Computed values

r2SCAN+rVV10 predicts that V(110) on LaAlO3(11−20) (rhombohedral perovskite structure) has an interfacial spacing d of 1.41 Å.

HSE06 with spin-orbit coupling where it matters, at 300 K gives Ba3Cd2As2F4 (I4/mmm) a HSE06 density-of-states hole mass mdh of 1.08 mₑ.

r2SCAN gives the (12-30) surface of Hf6NiGaSb (P-6, no. 174) (NM calculation) a specific surface energy of 1.9 J/m².

r2SCAN+rVV10 predicts that beryllium fluoride (10-11) [P3_121] with a cadmium sulfide (110) [F-43m] overlayer has a work of separation per unit area of 0.468 J/m², a shortest distance across the interface of 2.18 Å and an interface dipole of -1.49 eV.